Crystal & System & Method & Remark & log10 of the net turnover frequency in s⁻¹ at 150 °C, neglecting competing reactions & log10 of the net turnover frequency in s⁻¹ at 250 °C, neglecting competing reactions & log10 of the net turnover frequency in s⁻¹ at 350 °C, neglecting competing reactions \\
\hline
a-SiO2 with a surface OH coverage of 4.1 per nm² & reaction [C4H7O2]* + HfCl4 → Cl* + [C4H7O2]HfCl3 at a full inhibitor layer of butanoic acid (bound by nPrCOOH + OH* → C4H7O2* + H2O; 3.4 per nm²), 10 Pa gas pressure, 1.45 nm² cell & transition-state theory on HSE06-D3(BJ)//r2SCAN+rVV10 & not checked against measurements; an unconfirmed saddle; one patch of a glass that a learned potential made; the separated products may be too high; the slab has a lower form; with estimated vibrations & -6.0 & -2.4 & -0.5 \\